First-principles data

1. Ti3ReS8 (space group P-6m2), at a pressure of 0.5 GPa: vdW-DF density of states within about 0.4 eV of the Fermi level 0.386 states/eV per atom